First-principles data

* ScAl (Pm-3m), Pd_Al defect, chemical potentials bounded by the elemental phases or spontaneous vacancy formation, competing compounds not considered: optB86b-vdW on r2SCAN geometries (remark: not checked against measurements) dissolution energy of Pd from bulk Pd (Sc-rich) -1.54 eV, dissolution energy of Pd from bulk Pd (Al-rich) -0.59 eV
* excess V atom in non-crystalline W50Si20N30, inserted into the largest voids, then relaxed, average over sites: DFT-r2SCAN (remark: not checked against measurements; a learned potential made the glass; the glass settled further at some sites) E_sol vs. bulk V -0.90 eV
* hafnium(III) nitride (Fm-3m), Os_N defect, chemical potentials bounded by the elemental phases or spontaneous vacancy formation, competing compounds not considered: DFT-r2SCAN (remark: not checked against measurements) dissolution energy of Os from bulk Os (Hf-rich) 5.05 eV, dissolution energy of Os from bulk Os (N-rich) 5.94 eV
* borosilicate glass with 4 B per 15 Si and one extra Mg atom, q = +2, midgap Fermi level, mean over the most stable site in each supercell: r2SCAN+rVV10 on r2SCAN geometries (remark: not checked against measurements; the glass is a bond-switching model) E_sol vs. bulk Mg 0.00 eV, solution energy (atomic Mg reference) -1.81 eV
* Y2Si2O7 in the amorphous state, one triplet O2 molecule, lowest-energy site in one cell, centered 2.59 Å from the nearest atom of the pristine glass, shortest O–O contact 2.69 Å: rev-vdW-DF2 on r2SCAN+rVV10 geometries (remark: not checked against measurements; a learned potential made the glass; the search can miss sites where the gas takes an electron or reacts) binding energy of the dissolved species in the host (free gas as zero, negative if bound) 0.16 eV
* dinickel silicide (Pnma), chlorine trapped by the nickel vacancy, lowest of the inequivalent Ni sites, Cl coordinated by 8 Ni, one Si atom relocated from its own site to an Ni site, vacancy formation included, Cl from Cl2 gas, removed Ni referenced to the pure element: RPBE on rescaled r2SCAN geometries (remark: not checked against measurements) dissolution energy neglecting zero-point vibrations 5.00 eV, energy of solution corrected for zero-point vibrations using r2SCAN frequencies 5.02 eV
* tantalum(III) nitride (P-62m), Ni_N defect, chemical potentials bounded by the elemental phases or spontaneous vacancy formation, competing compounds not considered: optB86b-vdW on r2SCAN geometries (remark: not checked against measurements; may not be converged with the cell's size) dissolution energy of Ni from bulk Ni (Ta-rich) 3.58 eV, dissolution energy of Ni from bulk Ni (N-rich) 6.27 eV
* excess In atom in non-crystalline Ni60Nb40, inserted into the largest voids, then relaxed, average over sites: DFT-r2SCAN (remark: not checked against measurements; a learned potential made the glass) E_sol vs. bulk In 1.10 eV, insertion energy at the transition state of the easiest hop, with respect to bulk In 2.56 eV
* excess Sb atom in non-crystalline Ru50Ti50, inserted into the largest voids, then relaxed, average over sites: DFT-r2SCAN (remark: not checked against measurements; a learned potential made the glass) E_sol vs. bulk Sb 0.25 eV, insertion energy at the transition state of the easiest hop, with respect to bulk Sb 1.15 eV
* Zr (P63/mmc), Au on Zr's site: PBEsol on r2SCAN geometries (remark: not checked against measurements) E_sol(Au) vs. bulk Au -0.85 eV
* Nb4N3 (I4/mmm), Ca on Nb's site, the lowest of the inequivalent sites, rich limits set by the pure elements or spontaneous vacancies, ignoring other compounds: DFT-r2SCAN (remark: not checked against measurements) dissolution energy of Ca from bulk Ca (Nb-rich) 0.22 eV, dissolution energy of Ca from bulk Ca (N-rich) -1.41 eV
* titanium carbosilicide (P6_3/mmc), Bi_Si defect: optB86b-vdW on r2SCAN geometries (remark: not checked against measurements) Bi impurity formation energy, referenced to bulk Bi and bulk Si 1.24 eV
* HfC (Fm-3m), Sn on C's site, rich limits set by the pure elements or spontaneous vacancies, ignoring other compounds: DFT-r2SCAN (remark: not checked against measurements) dissolution energy of Sn from bulk Sn (Hf-rich) 5.53 eV, dissolution energy of Sn from bulk Sn (C-rich) 6.97 eV
* Cu (Fm-3m), Br trapped at a vacancy, Br next to 12 Cu, including the vacancy's formation, Br taken from Br2 gas: PBEsol on rescaled r2SCAN geometries (remark: not checked against measurements) dissolution energy neglecting zero-point vibrations 1.97 eV, energy of solution corrected for zero-point vibrations using r2SCAN frequencies 1.98 eV
* RuTi (Pm-3m), Ni_Ti defect: PBEsol on r2SCAN geometries (remark: not checked against measurements) Ni impurity formation energy, referenced to bulk Ni and bulk Ti 2.21 eV
* excess Zr atom in non-crystalline Ti42Si8N50, inserted into the largest voids, then relaxed, average over sites: PBEsol on r2SCAN geometries (remark: not checked against measurements; a learned potential made the glass) E_sol vs. bulk Zr -2.07 eV
* an extra Sb atom in amorphous Ru37Ta37N26, relaxed from the largest voids, mean over sites: RPBE on r2SCAN geometries (remark: not checked against measurements; a learned potential made the glass) E_sol vs. bulk Sb 0.98 eV
* excess Hf atom in non-crystalline Cu50Ta50, inserted into the largest voids, then relaxed, average over sites: DFT-r2SCAN (remark: not checked against measurements; a learned potential made the glass) E_sol vs. bulk Hf 0.35 eV
* hafnium diboride (P6/mmm), Fe_i defect: optB86b-vdW on r2SCAN geometries (remark: not checked against measurements; may not be converged with the cell's size; a moment differs between the k-meshes; it pushes an atom of B off its site) E_sol(Fe) vs. bulk Fe 7.39 eV
* excess Fe atom in non-crystalline Al2O3, charge 0 e, most stable site in each amorphous cell, cell-averaged: HSE06 on r2SCAN geometries (remark: not checked against measurements; a learned potential made the glass; an electronic state is unsure) solution energy (atomic Fe reference) -0.30 eV
* Ni3Si (Pm-3m), Sc on Si's site: PBEsol on r2SCAN geometries (remark: not checked against measurements) Sc impurity formation energy, referenced to bulk Sc and bulk Si 0.83 eV
* niobium disilicide (P6_222), Zn_Nb defect: DFT-r2SCAN (remark: not checked against measurements) Zn impurity formation energy, referenced to bulk Zn and bulk Nb 3.97 eV
* excess Zn atom in non-crystalline WO3, q = +2, midgap Fermi level, mean over the most stable site in each supercell: r2SCAN+rVV10 on r2SCAN geometries (remark: not checked against measurements; a learned potential made the glass; the glass settled further in some cells) E_sol vs. bulk Zn -3.84 eV, solution energy (atomic Zn reference) -5.52 eV
* vanadium(III) nitride (P-6m2), Mo_V defect: DFT-r2SCAN (remark: not checked against measurements) Mo impurity formation energy, referenced to bulk Mo and bulk V 1.29 eV
* wolfram (Pm-3n), Zr_W defect, energetically preferred site among the inequivalent ones: RPBE on r2SCAN geometries (remark: not checked against measurements) E_sol(Zr) vs. bulk Zr 0.36 eV
* an extra Rh atom in amorphous In2O3, charge +3, Fermi level at mid-gap, mean over cells' lowest sites: r2SCAN+rVV10 on r2SCAN geometries (remark: not checked against measurements; a learned potential made the glass; charge or spin leaves the guest in some cells) E_sol vs. bulk Rh -1.74 eV, solution energy (atomic Rh reference) -7.52 eV
* molybdenum mononitride (Pnma), Be_N defect: optB86b-vdW on r2SCAN geometries (remark: not checked against measurements; the perfect host can distort, which makes this less sure) Be impurity formation energy, referenced to bulk Be and N2 2.95 eV
* a-SiOₓ (x = 1.75, Si40O70 model), one triplet O2 molecule, lowest-energy site in one cell, centered 3.19 Å from the nearest atom of the pristine glass, shortest O–O contact 3.10 Å: r2SCAN on r2SCAN+rVV10 geometries (remark: not checked against measurements; the glass is a bond-switching model; the search can miss sites where the gas takes an electron or reacts) binding energy of the dissolved species in the host (free gas as zero, negative if bound) -0.13 eV
* Ag (Fm-3m), Ir on Ag's site: optB86b-vdW on r2SCAN geometries (remark: not checked against measurements) E_sol(Ir) vs. bulk Ir 1.25 eV
* extra germanium atom in amorphous SiOₓ where x = 1.5, q = +1, midgap Fermi level, mean over the most stable site in each supercell: r2SCAN+rVV10 on r2SCAN geometries (remark: not checked against measurements; the glass is a bond-switching model; charge or spin leaves the guest in some cells) E_sol vs. bulk Ge 3.07 eV, solution energy (atomic Ge reference) -0.99 eV
* excess Mg atom in non-crystalline CaMgSi2O6, charge 0 e, most stable site in each amorphous cell, cell-averaged: DD-PBE0 on r2SCAN geometries (remark: not checked against measurements; a learned potential made the glass) solution energy (atomic Mg reference) -1.62 eV
* NiSi2 (Fm-3m), interstitial Cr: DFT-r2SCAN (remark: not checked against measurements) E_sol(Cr) vs. bulk Cr 0.30 eV